Computed values

| compound | case | method | remark | result |
|---|---|---|---|---|
| SiH2(NHtBu)2 adsorbed on amorphous HfO2 with 6.7 OH per nm² | molecular adsorbate, areal density 0.42 nm⁻² | r2SCAN+rVV10 | one small patch, and a learned potential made the glass | net Bader charge of the adsorbate 0.06 e; adsorption-induced vacuum level shift -0.26 eV |
| atomic Al on Ru(10-11) | - | rev-vdW-DF2 | - | net Bader charge of the adsorbate 1.17 e; adsorbate-induced work function change, one adsorbate per 0.93 nm² -0.29 eV; highest-frequency harmonic mode of the adsorbate 283 cm-1 |
| aniline adsorbed on bare β-Si3N4(0001) | molecular adsorbate, areal density 0.67 nm⁻² | r2SCAN+rVV10 | the surface is metastable, as it has a lower form | net Bader charge of the adsorbate -0.65 e; adsorption-induced vacuum level shift -1.13 eV |
| atomic chlorine adsorbed on rhodium (111) with iodine preadsorbed at 6.0 atoms/nm² | simulation cell of 1.01 nm² in the surface plane | rev-vdW-DF2 | - | net Bader charge of the adsorbate -0.48 e; ΔΦ (after minus before adsorption) 0.19 eV; highest-frequency harmonic mode of the adsorbate 252 cm-1 |
| AlMe2(OiPr) adsorbed on bare RuAl(110) | molecular adsorbate, areal density 1.00 nm⁻² | r2SCAN+rVV10 | at best metastable, as a reacted form is lower in r2SCAN+rVV10 | net Bader charge of the adsorbate 0.08 e; change in surface work function due to the adsorbate -0.89 eV |
| CF3COOH adsorbed on a bare NiSi(010) slab, Pnma convention with the shortest lattice constant along b | molecular adsorbate, areal density 0.89 nm⁻² | r2SCAN+rVV10 | the thin slab distorts; the surface is metastable, as it has a lower form; at best metastable, as a reacted form is lower in r2SCAN+rVV10 | net Bader charge of the adsorbate -1.52 e; change in surface work function due to the adsorbate 0.13 eV |
| WCl5 on an unpassivated Si(100) wafer surface, p(2×2) with buckled dimers | molecular adsorbate, areal density 0.85 nm⁻² | r2SCAN+rVV10 | at best metastable, as a reacted form is lower in r2SCAN+rVV10 | net Bader charge of the adsorbate -1.61 e; adsorption-induced vacuum level shift 0.14 eV; absolute value of the Hirshfeld magnetic moment on the adsorbate 2.84 Bohr magnetons |
| CH3N/Mo(321) | - | rev-vdW-DF2 | - | net Bader charge of the adsorbate -0.90 e; adsorbate-induced work function change, one adsorbate per 1.11 nm² -0.25 eV; highest-frequency harmonic mode of the adsorbate 2963 cm-1 |
| Ti(NH3)I4 on the N/Ti-terminated (100) surface of TiN | - | rev-vdW-DF2 | - | net Bader charge of the adsorbate -0.72 e; adsorbate-induced work function change, one adsorbate per 1.07 nm² 0.47 eV; highest-frequency harmonic mode of the adsorbate 3458 cm-1 |
| Si2H6 adsorbate on hydroxylated rutile SnO2(110) with surface densities of 4.7 nm⁻² terminal OH and 4.7 nm⁻² bridging OH | molecular adsorbate, areal density 0.78 nm⁻² | r2SCAN+rVV10 | at best metastable, as a reacted form is lower in r2SCAN+rVV10; some Bader basins are ill defined | net Bader charge of the adsorbate 0.02 e |
| Si-terminated hexagonal MoSi2(10-11) with adsorbed SiFI | - | rev-vdW-DF2 | the surface itself rearranges | net Bader charge of the adsorbate -0.15 e; adsorbate-induced work function change, one adsorbate per 1.07 nm² 0.00 eV; highest-frequency harmonic mode of the adsorbate 813 cm-1 |
| CH2* on Al/Ni-terminated NiAl(110) precovered with 5.3 CH3/nm² | simulation cell of 0.94 nm² in the surface plane | rev-vdW-DF2 | - | net Bader charge of the adsorbate -1.16 e; ΔΦ (after minus before adsorption) 0.03 eV; highest-frequency harmonic mode of the adsorbate 2974 cm-1 |
| W(NtBu)2(NMe2)2 adsorbed on bare Ir(111) | molecular adsorbate, areal density 0.63 nm⁻² | r2SCAN+rVV10 | - | net Bader charge of the adsorbate 0.22 e; change in surface work function due to the adsorbate -1.68 eV |
| CH2C(C)OH/Cu(111) | - | rev-vdW-DF2 | - | net Bader charge of the adsorbate -0.47 e; adsorbate-induced work function change, one adsorbate per 0.9 nm² 0.08 eV; highest-frequency harmonic mode of the adsorbate 3523 cm-1 |
| hexafluoroacetylacetone (enol) adsorbed on hydroxylated α-Al2O3(0001), with 15.3 bridging OH per nm² | molecular adsorbate, areal density 0.73 nm⁻² | r2SCAN+rVV10 | at best metastable, as a reacted form is lower in r2SCAN+rVV10 | net Bader charge of the adsorbate -0.04 e; adsorption-induced vacuum level shift 0.11 eV |
| clean Si-Co-Si trilayer-terminated CoSi2(111) with adsorbed SF4 | molecular adsorbate, areal density 0.91 nm⁻² | r2SCAN+rVV10 | at best metastable, as a reacted form is lower in r2SCAN+rVV10 | net Bader charge of the adsorbate -0.08 e; change in surface work function due to the adsorbate 0.18 eV |
| ClF3 precursor or reactant on a fluorinated hexagonal wurtzite ZnO(10-10) surface with 11.9 fluorine atoms per nm² | molecular adsorbate, areal density 0.75 nm⁻² | r2SCAN+rVV10 | the surface is metastable, as it has a lower form; at best metastable, as a reacted form is lower in r2SCAN+rVV10 | net Bader charge of the adsorbate -0.08 e; adsorption-induced vacuum level shift -0.42 eV |
| COOH(ads) on NbSi2(10-12) with Si termination | - | rev-vdW-DF2 | - | net Bader charge of the adsorbate -0.88 e; adsorbate-induced work function change, one adsorbate per 1.53 nm² -0.02 eV; highest-frequency harmonic mode of the adsorbate 3508 cm-1 |
| SiCl3/Ni(111) | - | rev-vdW-DF2 | - | net Bader charge of the adsorbate -0.18 e; adsorbate-induced work function change, one adsorbate per 0.85 nm² 0.13 eV; highest-frequency harmonic mode of the adsorbate 520 cm-1 |
| AlCl3F(ads) on Al3Ta(110) with Al termination | - | rev-vdW-DF2 | - | net Bader charge of the adsorbate -1.82 e; adsorbate-induced work function change, one adsorbate per 1.4 nm² 0.54 eV; highest-frequency harmonic mode of the adsorbate 419 cm-1 |
| OH adsorbed on amorphous SiO2 with 4.1 OH per nm² | molecular adsorbate, areal density 0.69 nm⁻² | r2SCAN+rVV10 | distant slab atoms move, so it may depend on the cell's size; one small patch, and a learned potential made the glass; the surface is metastable, as it has a lower form; a bond of the surface opens | net Bader charge of the adsorbate -0.84 e; adsorption-induced vacuum level shift -0.08 eV; absolute value of the Hirshfeld magnetic moment on the adsorbate 0.00 Bohr magnetons |
| Ta(NMe2)5 adsorbed on bare C54-TiSi2(001) | molecular adsorbate, areal density 0.64 nm⁻² | r2SCAN+rVV10 | the thin slab distorts; the surface is metastable, as it has a lower form; at best metastable, as a reacted form is lower in r2SCAN+rVV10 | net Bader charge of the adsorbate -0.15 e; change in surface work function due to the adsorbate -0.91 eV |
| Si-terminated PtSi(011) slab (axes b < a < c) carrying adsorbed CHCHCHCHC | - | rev-vdW-DF2 | the surface itself rearranges | net Bader charge of the adsorbate -2.13 e; adsorbate-induced work function change, one adsorbate per 1.58 nm² -0.39 eV; highest-frequency harmonic mode of the adsorbate 3083 cm-1 |
| 1,3-dimethylimidazol-2-ylidene adsorbed on amorphous Si2N2O with 1.7 NH2, 3.4 OH and 3.4 NH per nm² | molecular adsorbate, areal density 0.85 nm⁻² | r2SCAN+rVV10 | one small patch, and a learned potential made the glass; the surface is metastable, as it has a lower form | net Bader charge of the adsorbate 0.13 e; adsorption-induced vacuum level shift -0.63 eV |
| adsorbed Ta(HCl)NCl2 on ε-TaN(10-11) (N termination) | - | rev-vdW-DF2 | some starts fell apart, so it may be short-lived | net Bader charge of the adsorbate -0.56 e; adsorbate-induced work function change, one adsorbate per 1.12 nm² 0.16 eV; highest-frequency harmonic mode of the adsorbate 2772 cm-1 |